Relaxed structures from a DFT study of Pd at the coincidence interface of Cu(111) with Al-terminated α-Al2O3(0001)

They can include metastable forms and reference structures, such as a clean host or a free molecule. Learned potentials proposed many of the starting structures, and made any amorphous part.

A periodic cell (Al32Cu94O48Pd), relaxed in r2SCAN with the first 29 atoms held:
175
Lattice="8.8491 2.1896 0 -6.3208 6.5688 0 0 0 25.072" pbc="T T T"
O 0.329 1.472 20.946
O -5.209 5.547 20.946
O 1.09 8.306 20.946
O -2.054 2.278 20.986
O 4.766 2.576 20.965
O 2.378 3.343 20.965
O -0.176 3.919 20.971
O -2.837 4.761 20.971
O 4.236 5.027 20.965
O 1.584 5.838 20.986
O -0.777 6.645 20.971
O -3.319 7.209 20.986
Al 1.89 1.812 21.514
Al 6.335 2.918 21.514
Al -1.263 5.108 21.515
Al 3.155 6.215 21.514
Cu -2.489 2.88 23.58
Cu 0.013 2.957 23.582
Cu -3.765 5.079 23.582
Cu 1.279 5.161 23.58
Cu -2.58 7.284 23.58
Cu -0.038 7.289 23.582
Cu 2.517 2.939 23.73
Cu 5.046 2.898 23.73
Cu 3.817 5.109 23.73
Cu 1.235 0.764 23.788
Cu 7.571 2.875 23.788
Cu 2.574 7.307 23.788
Cu -1.263 5.108 23.91
Cu -1.239 2.224 0.642
Cu -3.766 6.553 0.643
Cu 1.246 6.576 0.646
Cu 0.009 0.008 0.726
Cu 1.258 2.215 0.683
Cu 3.787 2.192 0.658
Cu 6.324 2.175 0.685
Cu -2.549 4.351 0.682
Cu 0.059 4.381 0.68
Cu 2.542 4.404 0.657
Cu 5.081 4.376 0.656
Cu -1.27 6.621 0.679
Cu 3.827 6.584 0.681
Cu 0.017 1.479 2.736
Cu 2.54 1.466 2.71
Cu 5.066 1.483 2.737
Cu -1.242 3.669 2.714
Cu 1.295 3.664 2.734
Cu 3.811 3.663 2.713
Cu 6.347 3.661 2.709
Cu -5.035 5.849 2.736
Cu -2.509 5.847 2.715
Cu 5.069 5.842 2.733
Cu 0.011 5.854 2.716
Cu 2.544 5.861 2.71
Cu 1.275 8.039 2.737
Cu 1.288 0.751 4.79
Cu -2.5 2.94 4.775
Cu 0.02 2.945 4.779
Cu 2.554 2.942 4.78
Cu 5.079 2.945 4.784
Cu 7.608 2.944 4.792
Cu -3.768 5.134 4.78
Cu -1.242 5.134 4.784
Cu 1.287 5.14 4.777
Cu 3.818 5.132 4.778
Cu -2.511 7.319 4.78
Cu 0.023 7.32 4.785
Cu 2.548 7.321 4.794
Cu 1.288 2.22 6.832
Cu 3.807 2.219 6.84
Cu 6.35 2.218 6.842
Cu -2.505 4.415 6.83
Cu 0.026 4.409 6.829
Cu 2.573 4.428 6.825
Cu 5.097 4.4 6.84
Cu -1.232 6.603 6.837
Cu 3.822 6.605 6.837
Cu 0.026 0.032 6.854
Cu -1.238 2.22 6.859
Cu -3.766 6.602 6.859
Cu 1.293 6.598 6.867
Cu 1.354 3.724 8.824
Cu 0.039 1.477 8.904
Cu 2.537 1.494 8.939
Cu 5.057 1.508 8.872
Cu -1.278 3.708 8.882
Cu 3.842 3.689 8.884
Cu 0.033 5.838 8.906
Cu 5.093 5.842 8.863
Cu -5.038 5.877 8.911
Cu -2.471 5.901 8.897
Cu 2.58 5.903 8.948
Cu 1.303 8.07 8.917
Cu 6.375 3.665 8.951
Cu -3.736 5.067 10.803
Cu -0.049 7.37 10.817
Cu 2.603 2.993 10.936
Pd 0.112 3.067 10.889
Cu 5.095 2.936 10.972
Cu 3.872 5.155 10.98
Cu 1.297 0.734 11.078
Cu -2.508 2.943 11.079
Cu 7.642 2.919 11.076
Cu -1.259 5.219 11.077
Cu 1.352 5.229 11.064
Cu -2.523 7.356 11.085
Cu 2.577 7.375 11.108
Cu -3.787 6.06 12.844
Cu 0.824 6.842 12.85
Cu -0.905 2.354 12.894
Cu 3.808 3.654 12.865
Al 1.239 4.331 13.633
Al 2.53 8.745 13.644
Al 5.659 5.486 13.653
Al -1.878 7.663 13.65
O 3.366 2.264 14.348
O 0.746 2.837 14.331
O -4.245 4.486 14.309
O 2.795 4.694 14.336
O 0.202 5.535 14.341
O -0.322 7.984 14.314
O -1.063 1.135 14.404
O -1.637 3.601 14.366
O 5.195 3.968 14.358
O -2.383 6.158 14.354
O -4.783 6.902 14.371
O 2.047 7.25 14.379
Al 1.888 1.83 15.297
Al 6.302 2.898 15.309
Al -1.267 5.1 15.294
Al 3.166 6.189 15.292
Al -0.638 2.546 15.644
Al 3.784 3.641 15.632
Al -3.796 5.836 15.631
Al 0.631 6.921 15.63
O 2.875 0.801 16.549
O 4.936 2.569 16.547
O 2.284 3.183 16.546
O -0.286 4.083 16.549
O -2.644 4.764 16.546
O 4.143 5.176 16.54
O 1.785 5.853 16.547
O -0.874 6.464 16.543
O 3.553 7.556 16.547
O 0.519 1.482 16.556
O 7.292 1.884 16.556
O 6.707 4.269 16.558
Al 1.261 4.375 17.465
Al 5.686 5.469 17.464
Al -1.9 7.655 17.464
Al 2.525 8.751 17.457
Al 1.894 1.82 17.908
Al 6.318 2.915 17.913
Al -1.266 5.104 17.908
Al 3.159 6.199 17.905
O -0.977 1.035 18.761
O 3.448 2.127 18.768
O 0.852 3.015 18.762
O -1.778 3.608 18.768
O 5.276 4.108 18.769
O -4.135 4.317 18.759
O 2.648 4.702 18.767
O 0.287 5.411 18.768
O -2.305 6.297 18.768
O -4.934 6.889 18.759
O 2.116 7.389 18.759
O -0.514 7.983 18.762
Al -0.635 2.553 19.802
Al 3.792 3.647 19.811
Al -3.791 5.839 19.801
Al 0.634 6.929 19.802
Al 4.432 1.099 20.04
Al 1.266 4.369 20.039
Al 5.681 5.475 20.04
Al -6.32 6.567 20.025

A periodic cell (Al32Cu94O48Pd), relaxed in r2SCAN with the first 29 atoms held:
175
Lattice="8.8491 2.1896 0 -6.3208 6.5688 0 0 0 25.072" pbc="T T T"
O 0.329 1.472 20.946
O -5.209 5.547 20.946
O 1.09 8.306 20.946
O -2.054 2.278 20.986
O 4.766 2.576 20.965
O 2.378 3.343 20.965
O -0.176 3.919 20.971
O -2.837 4.761 20.971
O 4.236 5.027 20.965
O 1.584 5.838 20.986
O -0.777 6.645 20.971
O -3.319 7.209 20.986
Al 1.89 1.812 21.514
Al 6.335 2.918 21.514
Al -1.263 5.108 21.515
Al 3.155 6.215 21.514
Cu -2.489 2.88 23.58
Cu 0.013 2.957 23.582
Cu -3.765 5.079 23.582
Cu 1.279 5.161 23.58
Cu -2.58 7.284 23.58
Cu -0.038 7.289 23.582
Cu 2.517 2.939 23.73
Cu 5.046 2.898 23.73
Cu 3.817 5.109 23.73
Cu 1.235 0.764 23.788
Cu 7.571 2.875 23.788
Cu 2.574 7.307 23.788
Cu -1.263 5.108 23.91
Cu -1.248 2.213 0.637
Cu 3.777 2.18 0.65
Cu -3.776 6.541 0.637
Cu 1.237 6.565 0.637
Cu 1.248 2.205 0.678
Cu 6.316 2.162 0.677
Cu -2.557 4.338 0.674
Cu 0.05 4.369 0.674
Cu 2.533 4.394 0.65
Cu 5.073 4.365 0.65
Cu -6.319 6.566 0.723
Cu -1.281 6.612 0.674
Cu 3.819 6.573 0.678
Cu 2.521 1.444 2.699
Cu 0 1.459 2.729
Cu 5.047 1.462 2.724
Cu -1.26 3.647 2.703
Cu 1.277 3.645 2.724
Cu 3.792 3.642 2.7
Cu 6.331 3.639 2.699
Cu -5.051 5.828 2.728
Cu -2.527 5.824 2.702
Cu -0.007 5.833 2.703
Cu 2.525 5.841 2.699
Cu 5.052 5.818 2.724
Cu 1.259 8.017 2.728
Cu 1.262 0.718 4.78
Cu -2.522 2.907 4.761
Cu -0.003 2.915 4.764
Cu 2.527 2.91 4.763
Cu 5.053 2.913 4.763
Cu 7.584 2.913 4.781
Cu -3.792 5.098 4.764
Cu -1.267 5.101 4.763
Cu 1.26 5.111 4.762
Cu 3.787 5.098 4.762
Cu -2.54 7.284 4.761
Cu -0.006 7.289 4.764
Cu 2.522 7.291 4.78
Cu -1.26 2.183 6.845
Cu 1.257 2.178 6.814
Cu 3.774 2.173 6.809
Cu 6.316 2.179 6.814
Cu -2.531 4.372 6.809
Cu -0.01 4.369 6.81
Cu 2.524 4.382 6.81
Cu 5.062 4.361 6.81
Cu -3.801 6.548 6.843
Cu -1.269 6.555 6.809
Cu 1.249 6.567 6.842
Cu 3.786 6.56 6.813
Cu 2.522 8.748 6.846
Cu 5.028 1.438 8.827
Cu 3.786 3.633 8.831
Cu 1.264 3.655 8.828
Cu 5.066 5.81 8.825
Cu 0.012 1.433 8.905
Cu 2.501 1.418 8.896
Cu 6.346 3.63 8.897
Cu -1.302 3.654 8.885
Cu -5.082 5.811 8.906
Cu -2.503 5.839 8.886
Cu -0.009 5.786 8.885
Cu 2.507 5.855 8.89
Cu 1.256 8.036 8.907
Cu 5.082 2.848 10.832
Cu 2.463 2.9 10.834
Cu 0.029 2.967 10.801
Cu -3.76 5.031 10.807
Cu 3.812 5.151 10.823
Cu -0.08 7.277 10.803
Cu 1.238 0.686 11.071
Cu -2.539 2.877 11.061
Cu 7.613 2.9 11.074
Cu -1.271 5.089 11.067
Cu 1.28 5.104 11.061
Cu -2.554 7.295 11.056
Cu 2.508 7.315 11.068
Pd 3.792 3.651 12.716
Cu -0.842 2.446 12.842
Cu -3.778 6.063 12.843
Cu 0.825 6.803 12.842
Al -6.319 6.566 13.642
Al 4.443 1.122 13.662
Al 1.281 4.346 13.664
Al 5.655 5.473 13.663
O 0.755 2.84 14.306
O -1.629 3.613 14.347
O -4.236 4.492 14.306
O 0.214 5.537 14.348
O -2.374 6.171 14.347
O -0.31 7.989 14.306
O -1.065 1.159 14.369
O 3.374 2.255 14.415
O 5.209 3.981 14.417
O 2.797 4.707 14.417
O -4.781 6.909 14.369
O 2.056 7.252 14.368
Al 1.882 1.833 15.311
Al 6.32 2.899 15.311
Al -1.264 5.107 15.289
Al 3.178 6.21 15.311
Al -0.64 2.552 15.628
Al -3.787 5.845 15.629
Al 0.638 6.924 15.628
Al 3.793 3.648 15.659
O 0.515 1.488 16.549
O 7.303 1.888 16.549
O -0.281 4.087 16.541
O -2.639 4.767 16.541
O -0.871 6.469 16.541
O 3.562 7.567 16.549
O 2.873 0.801 16.561
O 4.95 2.571 16.565
O 2.283 3.184 16.564
O 6.719 4.274 16.561
O 4.147 5.188 16.565
O 1.788 5.868 16.561
Al -3.154 3.284 17.468
Al 1.262 4.382 17.468
Al -6.32 6.567 17.458
Al -1.897 7.657 17.468
Al 1.897 1.826 17.914
Al 6.319 2.917 17.914
Al -1.263 5.108 17.904
Al 3.164 6.201 17.914
O -0.976 1.036 18.762
O 3.451 2.129 18.774
O 0.85 3.018 18.765
O -1.775 3.612 18.768
O 5.281 4.111 18.774
O -4.13 4.323 18.765
O 2.649 4.705 18.774
O 0.288 5.412 18.769
O -2.302 6.299 18.768
O -4.933 6.894 18.762
O 2.119 7.393 18.762
O -0.51 7.983 18.765
Al -0.635 2.554 19.801
Al 3.793 3.648 19.812
Al -3.79 5.841 19.801
Al 0.635 6.929 19.801
Al 4.433 1.099 20.04
Al 1.266 4.369 20.04
Al 5.681 5.477 20.04
Al -6.32 6.568 20.025

A slab (Al32Cu94O48Pd), relaxed in r2SCAN with the first 29 atoms held:
175
Lattice="8.8491 2.1896 0 -6.3208 6.5688 0 0 0 36.88" pbc="T T F"
O 0.33 1.472 13.375
O -2.054 2.278 13.415
O 4.767 2.576 13.393
O 2.378 3.343 13.393
O -0.175 3.919 13.4
O -2.837 4.761 13.4
O 4.237 5.027 13.393
O -5.208 5.547 13.375
O 1.584 5.838 13.415
O -0.777 6.645 13.4
O -3.318 7.209 13.415
O 1.09 8.306 13.375
Al 1.89 1.812 13.943
Al 6.336 2.918 13.943
Al -1.263 5.108 13.944
Al 3.155 6.215 13.943
Cu -2.489 2.88 16.008
Cu 0.013 2.957 16.011
Cu -3.764 5.079 16.011
Cu 1.28 5.161 16.008
Cu -2.579 7.284 16.008
Cu -0.038 7.289 16.011
Cu 1.235 0.764 16.216
Cu 2.517 2.939 16.158
Cu 5.047 2.898 16.158
Cu 7.571 2.875 16.216
Cu 3.818 5.109 16.158
Cu 2.575 7.307 16.216
Cu -1.263 5.108 16.338
Al -3.159 3.283 6.5
Al 1.266 4.379 6.5
Al -6.319 6.568 6.5
Al -1.895 7.663 6.5
O -1.109 1.205 6.766
O 3.316 2.299 6.766
O 0.777 2.815 6.766
O -1.56 3.643 6.767
O 5.201 3.909 6.766
O -4.268 4.488 6.766
O 2.864 4.737 6.766
O 0.155 5.583 6.767
O -2.383 6.099 6.767
O -4.721 6.927 6.766
O 2.041 7.194 6.766
O -0.297 8.021 6.766
Al 1.898 1.824 7.718
Al 6.322 2.919 7.718
Al -1.263 5.108 7.72
Al 3.162 6.203 7.718
Al -0.631 2.554 7.954
Al 3.794 3.649 7.954
Al -3.791 5.838 7.954
Al 0.633 6.933 7.954
O 2.886 0.793 8.974
O 0.511 1.485 8.972
O 7.309 1.888 8.972
O 4.935 2.58 8.975
O 2.298 3.195 8.975
O -0.276 4.077 8.976
O 6.721 4.29 8.974
O -2.649 4.77 8.976
O 4.149 5.171 8.975
O 1.775 5.863 8.974
O -0.863 6.478 8.976
O 3.561 7.573 8.972
Al -3.159 3.284 9.879
Al 1.265 4.378 9.879
Al -6.319 6.568 9.873
Al -1.894 7.663 9.879
Al 1.899 1.825 10.303
Al 6.32 2.919 10.303
Al -1.263 5.108 10.305
Al 3.162 6.201 10.303
O -0.982 1.035 11.194
O 3.445 2.126 11.203
O 0.86 3.013 11.196
O -1.775 3.619 11.204
O 5.287 4.108 11.203
O -4.139 4.317 11.196
O 2.65 4.712 11.203
O 0.284 5.409 11.204
O -2.297 6.297 11.204
O -4.931 6.902 11.194
O 2.124 7.388 11.194
O -0.51 7.995 11.196
Al -0.633 2.554 12.204
Al 3.794 3.648 12.213
Al -3.79 5.84 12.204
Al 0.634 6.931 12.204
Al -6.319 6.568 12.437
Al 4.433 1.099 12.451
Al 1.267 4.37 12.451
Al 5.683 5.476 12.451
Cu -1.249 2.21 18.144
Cu -3.775 6.535 18.142
Cu 1.235 6.56 18.143
Cu 1.248 2.201 18.183
Cu 3.777 2.175 18.157
Cu 6.316 2.16 18.184
Cu -2.558 4.334 18.184
Cu 0.046 4.366 18.185
Cu 2.532 4.39 18.158
Cu 5.071 4.361 18.159
Cu -1.28 6.605 18.187
Cu 3.815 6.568 18.185
Cu 2.529 8.752 18.235
Cu 2.52 1.434 20.211
Cu -0.004 1.452 20.245
Cu 5.047 1.454 20.242
Cu -1.263 3.639 20.227
Cu 1.275 3.635 20.239
Cu 3.791 3.632 20.216
Cu 6.329 3.634 20.214
Cu -5.051 5.817 20.246
Cu -2.53 5.814 20.224
Cu -0.011 5.823 20.229
Cu 2.519 5.832 20.216
Cu 5.048 5.812 20.243
Cu 1.255 8.007 20.246
Cu 1.258 0.707 22.299
Cu -2.531 2.902 22.291
Cu -0.003 2.908 22.291
Cu 2.526 2.895 22.286
Cu 5.054 2.907 22.288
Cu 7.578 2.903 22.299
Cu -3.793 5.083 22.307
Cu -1.274 5.089 22.311
Cu 1.255 5.095 22.293
Cu 3.778 5.086 22.286
Cu -2.54 7.273 22.282
Cu -0.013 7.275 22.299
Cu 2.521 7.279 22.306
Cu 1.253 2.165 24.347
Cu 3.785 2.161 24.335
Cu 5.047 4.362 24.345
Cu -1.262 2.179 24.352
Cu 6.307 2.16 24.352
Cu -2.538 4.349 24.397
Cu -0.013 4.357 24.369
Cu 2.512 4.35 24.352
Cu -3.801 6.536 24.364
Cu -1.289 6.545 24.369
Cu 1.251 6.546 24.369
Cu 3.783 6.531 24.356
Cu 2.511 8.74 24.37
Cu -0.007 1.448 26.434
Cu 2.522 1.423 26.388
Cu 5.026 1.42 26.422
Cu 1.237 3.61 26.418
Cu 3.791 3.623 26.386
Cu 6.34 3.631 26.363
Cu -5.079 5.777 26.39
Cu -0.037 5.821 26.409
Cu 2.523 5.787 26.419
Cu 1.244 7.993 26.436
Cu -1.258 3.622 26.469
Cu -2.556 5.815 26.471
Cu 5.03 5.788 26.457
Cu 5.135 2.898 28.349
Cu 1.244 0.589 28.386
Cu 2.559 2.877 28.374
Cu 1.205 5.157 28.4
Cu 7.616 2.84 28.479
Cu -2.551 2.936 28.468
Cu -3.817 5.06 28.494
Cu -1.302 5.122 28.509
Cu 2.519 7.225 28.477
Cu -0.033 7.281 28.502
Cu 3.764 5.041 28.635
Cu -2.571 7.294 28.62
Pd 0.011 2.879 28.816
Cu 6.284 3.634 30.308
Cu 1.97 4.106 30.346
Cu 1.856 1.691 30.355
Cu 3.996 2.791 30.369

A slab (Al32Cu94O48Pd), relaxed in r2SCAN with the first 29 atoms held:
175
Lattice="8.8491 2.1896 0 -6.3208 6.5688 0 0 0 36.88" pbc="T T F"
O 0.33 1.472 13.375
O -2.054 2.278 13.415
O 4.767 2.576 13.393
O 2.378 3.343 13.393
O -0.175 3.919 13.4
O -2.837 4.761 13.4
O 4.237 5.027 13.393
O -5.208 5.547 13.375
O 1.584 5.838 13.415
O -0.777 6.645 13.4
O -3.318 7.209 13.415
O 1.09 8.306 13.375
Al 1.89 1.812 13.943
Al 6.336 2.918 13.943
Al -1.263 5.108 13.944
Al 3.155 6.215 13.943
Cu -2.489 2.88 16.008
Cu 0.013 2.957 16.011
Cu -3.764 5.079 16.011
Cu 1.28 5.161 16.008
Cu -2.579 7.284 16.008
Cu -0.038 7.289 16.011
Cu 1.235 0.764 16.216
Cu 2.517 2.939 16.158
Cu 5.047 2.898 16.158
Cu 7.571 2.875 16.216
Cu 3.818 5.109 16.158
Cu 2.575 7.307 16.216
Cu -1.263 5.108 16.338
Al -3.159 3.283 6.5
Al 1.266 4.379 6.5
Al -6.319 6.568 6.5
Al -1.895 7.663 6.5
O -1.109 1.205 6.766
O 3.316 2.299 6.766
O 0.777 2.815 6.766
O -1.56 3.643 6.767
O 5.201 3.909 6.766
O -4.268 4.488 6.766
O 2.864 4.737 6.766
O 0.155 5.583 6.767
O -2.383 6.099 6.767
O -4.721 6.927 6.766
O 2.041 7.194 6.766
O -0.297 8.021 6.766
Al 1.898 1.824 7.717
Al 6.322 2.919 7.717
Al -1.263 5.108 7.72
Al 3.162 6.203 7.717
Al -0.631 2.554 7.954
Al 3.794 3.649 7.954
Al -3.791 5.838 7.954
Al 0.633 6.933 7.954
O 2.886 0.793 8.974
O 0.511 1.485 8.972
O 7.309 1.888 8.972
O 4.935 2.58 8.975
O 2.298 3.195 8.975
O -0.276 4.077 8.976
O 6.721 4.29 8.974
O -2.649 4.77 8.976
O 4.149 5.171 8.975
O 1.775 5.863 8.974
O -0.863 6.478 8.976
O 3.561 7.573 8.972
Al -3.159 3.284 9.879
Al 1.265 4.378 9.879
Al -6.319 6.568 9.873
Al -1.894 7.663 9.879
Al 1.899 1.825 10.303
Al 6.32 2.919 10.303
Al -1.263 5.108 10.305
Al 3.162 6.201 10.303
O -0.982 1.035 11.194
O 3.445 2.126 11.203
O 0.86 3.013 11.196
O -1.775 3.619 11.204
O 5.287 4.108 11.203
O -4.139 4.317 11.196
O 2.65 4.712 11.203
O 0.284 5.409 11.204
O -2.297 6.297 11.204
O -4.931 6.902 11.194
O 2.124 7.388 11.194
O -0.51 7.995 11.196
Al -0.633 2.554 12.204
Al 3.794 3.648 12.213
Al -3.79 5.84 12.204
Al 0.634 6.931 12.204
Al -6.319 6.568 12.437
Al 4.433 1.099 12.451
Al 1.267 4.37 12.451
Al 5.683 5.476 12.451
Cu -1.252 2.209 18.143
Cu -3.777 6.535 18.142
Cu 1.233 6.56 18.143
Cu 1.246 2.201 18.183
Cu 3.775 2.175 18.157
Cu 6.314 2.16 18.185
Cu -2.559 4.335 18.183
Cu 0.045 4.365 18.185
Cu 2.531 4.39 18.158
Cu 5.07 4.361 18.16
Cu -1.282 6.606 18.187
Cu 3.814 6.568 18.185
Cu 2.527 8.751 18.235
Cu 2.516 1.434 20.211
Cu -0.008 1.452 20.245
Cu 5.044 1.454 20.243
Cu -1.266 3.639 20.226
Cu 1.272 3.635 20.238
Cu 3.789 3.632 20.217
Cu 6.327 3.634 20.216
Cu -5.055 5.816 20.246
Cu -2.534 5.815 20.225
Cu -0.014 5.823 20.227
Cu 2.516 5.832 20.215
Cu 5.046 5.812 20.243
Cu 1.253 8.006 20.247
Cu 1.252 0.706 22.299
Cu -2.535 2.902 22.293
Cu -0.007 2.908 22.289
Cu 2.522 2.896 22.284
Cu 5.05 2.906 22.291
Cu 7.574 2.901 22.303
Cu -3.799 5.084 22.307
Cu -1.281 5.089 22.306
Cu 1.25 5.096 22.291
Cu 3.776 5.088 22.284
Cu -2.547 7.275 22.283
Cu -0.018 7.273 22.299
Cu 2.517 7.277 22.309
Cu -1.266 2.178 24.349
Cu 1.251 2.161 24.345
Cu 3.779 2.162 24.34
Cu 2.511 4.354 24.342
Cu 5.04 4.361 24.347
Cu 6.302 2.155 24.357
Cu -2.546 4.35 24.395
Cu -0.022 4.362 24.358
Cu -3.809 6.537 24.369
Cu -1.299 6.546 24.364
Cu 1.246 6.548 24.373
Cu 3.781 6.532 24.364
Cu 2.507 8.735 24.374
Cu -0.016 1.449 26.428
Cu 2.51 1.422 26.402
Cu 5.022 1.421 26.425
Cu 1.225 3.616 26.384
Cu 3.775 3.622 26.389
Cu 6.331 3.629 26.36
Cu -5.081 5.775 26.406
Cu -0.047 5.832 26.402
Cu 2.521 5.789 26.423
Cu -1.261 3.62 26.459
Cu -2.563 5.802 26.465
Cu 5.029 5.779 26.467
Cu 1.245 8.002 26.453
Cu 5.125 2.919 28.347
Cu 1.182 0.602 28.401
Cu 2.474 2.931 28.369
Cu 1.179 5.134 28.375
Cu -2.51 2.92 28.477
Cu 7.608 2.89 28.507
Cu -3.836 5.024 28.503
Cu -1.277 5.069 28.503
Cu 2.505 7.217 28.493
Cu -0.005 7.288 28.512
Cu 3.764 5.038 28.643
Cu 0.011 2.882 28.674
Pd -2.585 7.28 28.706
Cu 1.714 1.805 30.339
Cu 6.21 3.625 30.332
Cu 1.972 4.205 30.349
Cu 3.926 2.817 30.361

A slab (Al32Cu94O48Pd), relaxed in r2SCAN with the first 29 atoms held:
175
Lattice="8.8491 2.1896 0 -6.3208 6.5688 0 0 0 36.88" pbc="T T F"
O 0.33 1.472 13.375
O -2.054 2.278 13.415
O 4.767 2.576 13.393
O 2.378 3.343 13.393
O -0.175 3.919 13.4
O -2.837 4.761 13.4
O 4.237 5.027 13.393
O -5.208 5.547 13.375
O 1.584 5.838 13.415
O -0.777 6.645 13.4
O -3.318 7.209 13.415
O 1.09 8.306 13.375
Al 1.89 1.812 13.943
Al 6.336 2.918 13.943
Al -1.263 5.108 13.944
Al 3.155 6.215 13.943
Cu -2.489 2.88 16.008
Cu 0.013 2.957 16.011
Cu -3.764 5.079 16.011
Cu 1.28 5.161 16.008
Cu -2.579 7.284 16.008
Cu -0.038 7.289 16.011
Cu 1.235 0.764 16.216
Cu 2.517 2.939 16.158
Cu 5.047 2.898 16.158
Cu 7.571 2.875 16.216
Cu 3.818 5.109 16.158
Cu 2.575 7.307 16.216
Cu -1.263 5.108 16.338
Al -3.159 3.283 6.5
Al 1.266 4.379 6.5
Al -6.319 6.568 6.5
Al -1.895 7.663 6.5
O -1.109 1.205 6.765
O 3.316 2.299 6.766
O 0.777 2.816 6.766
O -1.56 3.643 6.767
O 5.201 3.909 6.766
O -4.268 4.489 6.766
O 2.865 4.737 6.766
O 0.155 5.583 6.767
O -2.383 6.099 6.767
O -4.72 6.927 6.765
O 2.041 7.194 6.765
O -0.297 8.021 6.766
Al 1.898 1.824 7.717
Al 6.322 2.919 7.717
Al -1.263 5.108 7.719
Al 3.162 6.203 7.717
Al -0.631 2.554 7.953
Al 3.794 3.649 7.954
Al -3.791 5.838 7.953
Al 0.633 6.933 7.954
O 2.886 0.793 8.973
O 0.511 1.485 8.971
O 7.309 1.888 8.971
O 4.935 2.58 8.974
O 2.298 3.195 8.974
O -0.277 4.077 8.975
O 6.721 4.29 8.973
O -2.649 4.77 8.975
O 4.149 5.171 8.974
O 1.775 5.863 8.973
O -0.862 6.478 8.975
O 3.562 7.573 8.971
Al -3.159 3.284 9.878
Al 1.265 4.378 9.878
Al -6.319 6.568 9.872
Al -1.894 7.663 9.878
Al 1.899 1.825 10.302
Al 6.321 2.919 10.302
Al -1.263 5.108 10.305
Al 3.162 6.201 10.302
O -0.982 1.035 11.193
O 3.445 2.126 11.203
O 0.86 3.013 11.195
O -1.775 3.619 11.204
O 5.287 4.108 11.203
O -4.139 4.317 11.195
O 2.65 4.712 11.203
O 0.284 5.409 11.204
O -2.296 6.297 11.204
O -4.931 6.902 11.193
O 2.124 7.388 11.193
O -0.51 7.995 11.195
Al -0.633 2.554 12.204
Al 3.794 3.649 12.213
Al -3.79 5.84 12.204
Al 0.634 6.931 12.204
Al -6.319 6.568 12.437
Al 4.432 1.099 12.451
Al 1.267 4.37 12.451
Al 5.683 5.476 12.451
Cu -1.248 2.21 18.144
Cu -3.774 6.539 18.142
Cu 1.238 6.562 18.143
Cu 1.249 2.202 18.184
Cu 3.779 2.178 18.158
Cu 6.317 2.162 18.184
Cu -2.557 4.336 18.183
Cu 0.05 4.367 18.183
Cu 2.535 4.391 18.159
Cu 5.073 4.363 18.16
Cu -1.279 6.608 18.186
Cu 3.818 6.571 18.185
Cu 2.531 8.753 18.236
Cu 2.523 1.438 20.213
Cu 0.001 1.456 20.247
Cu 5.049 1.459 20.24
Cu -1.258 3.641 20.221
Cu 1.278 3.638 20.24
Cu 3.794 3.638 20.221
Cu 6.333 3.635 20.215
Cu -5.046 5.823 20.248
Cu -2.527 5.819 20.223
Cu -0.006 5.828 20.224
Cu 2.526 5.836 20.214
Cu 5.053 5.815 20.244
Cu 1.258 8.01 20.245
Cu 1.265 0.713 22.308
Cu -2.519 2.901 22.286
Cu 0.002 2.909 22.297
Cu 2.529 2.902 22.29
Cu 5.057 2.909 22.291
Cu 7.587 2.903 22.303
Cu -3.788 5.091 22.306
Cu -1.267 5.093 22.295
Cu 1.264 5.102 22.284
Cu 3.787 5.098 22.292
Cu -2.537 7.279 22.285
Cu -0.009 7.281 22.294
Cu 2.528 7.285 22.304
Cu 3.784 2.166 24.345
Cu -0.001 4.366 24.35
Cu 2.522 4.366 24.346
Cu 5.059 4.367 24.338
Cu -1.254 2.168 24.367
Cu 1.262 2.17 24.363
Cu 6.319 2.168 24.351
Cu -2.526 4.354 24.365
Cu -3.8 6.545 24.38
Cu -1.28 6.547 24.355
Cu 1.255 6.559 24.359
Cu 3.791 6.557 24.371
Cu 2.529 8.739 24.386
Cu 2.531 1.431 26.43
Cu 5.052 1.429 26.392
Cu -1.255 3.618 26.421
Cu 1.255 3.63 26.396
Cu 3.792 3.632 26.379
Cu 6.325 3.622 26.396
Cu -2.536 5.803 26.432
Cu -0.013 5.819 26.407
Cu 2.513 5.824 26.41
Cu 5.06 5.811 26.415
Cu 1.262 8.008 26.441
Cu 0.004 1.433 26.459
Cu -5.064 5.801 26.476
Cu 2.498 2.935 28.416
Cu 5.058 2.884 28.39
Cu 3.788 5.146 28.433
Cu -2.499 2.9 28.475
Cu -0.009 2.929 28.507
Cu 7.577 2.9 28.518
Cu -3.758 5.039 28.525
Cu -1.261 5.071 28.469
Cu 1.227 5.097 28.46
Cu -2.473 7.229 28.489
Cu 0.01 7.237 28.474
Pd 1.293 0.698 28.643
Cu 2.49 7.248 28.554
Cu 2.553 4.374 30.34
Cu 6.173 2.147 30.361
Cu 3.724 2.219 30.355
Cu 5 4.298 30.356
